First-principles data

[r2SCAN+rVV10] antipolar o-HfO₂ (100) film (Pbca, freestanding, 6 cation layers thick), reference cell for hkl: 10.0 × 5.2 × 5.0 Å, adsorbate loading per face: 2 HCl per 26 Å² (remark: not checked against measurements): expansion (+) or contraction (−) of the 1–2 cation layer spacing relative to bulk (numbering starts at the outermost layer, both faces averaged) = -0.6 %, expansion (+) or contraction (−) of the 2–3 cation layer spacing relative to bulk (numbering starts at the outermost layer, both faces averaged) = -0.1 %, expansion (+) or contraction (−) of the 3–4 cation layer spacing relative to bulk (numbering starts at the outermost layer, both faces averaged) = 0.0 %
[r2SCAN+rVV10] a free-standing (001) film of 6 cation layers cut from polar orthorhombic (Pca21) Hf0.5Zr0.5O2, polar axis c, Hf and Zr in alternate planes, with 2 NH3 taken up on each face per 26 Å² cell, faces named by its polarization as cut (remark: not checked against measurements; the film left that phase as it relaxed, and what it became depends on the search): cation layer 1–2 spacing change vs. bulk (layer 1 at the positive polar face) = -10.1 %, cation layer 2–3 spacing change vs. bulk (layer 1 at the positive polar face) = 12.1 %, cation layer 3–4 spacing change vs. bulk (layer 1 at the positive polar face) = -8.9 %, cation layer 4–5 spacing change vs. bulk (layer 1 at the positive polar face) = 12.0 %, cation layer 5–6 spacing change vs. bulk (layer 1 at the positive polar face) = -8.7 %
[r2SCAN+rVV10] a free-standing (010) film of 6 cation layers cut from monoclinic (P21/c) ZrO2, with 1 NH3 taken up on each face per 27 Å² cell (remark: not checked against measurements): expansion (+) or contraction (−) of the 1–2 cation layer spacing relative to bulk (numbering starts at the outermost layer, both faces averaged) = -0.2 %, expansion (+) or contraction (−) of the 2–3 cation layer spacing relative to bulk (numbering starts at the outermost layer, both faces averaged) = 0.3 %, expansion (+) or contraction (−) of the 3–4 cation layer spacing relative to bulk (numbering starts at the outermost layer, both faces averaged) = -0.2 %
[r2SCAN+rVV10] freestanding anatase (I41/amd) TiO₂ (112) slab with 6 cation layers, 29 Å² surface cell, each side modified by 1 × (−3 O, +2 N) (remark: not checked against measurements): expansion (+) or contraction (−) of the 1–2 cation layer spacing relative to bulk (numbering starts at the outermost layer, both faces averaged) = -27.0 %, expansion (+) or contraction (−) of the 2–3 cation layer spacing relative to bulk (numbering starts at the outermost layer, both faces averaged) = 1.3 %, expansion (+) or contraction (−) of the 3–4 cation layer spacing relative to bulk (numbering starts at the outermost layer, both faces averaged) = -0.9 %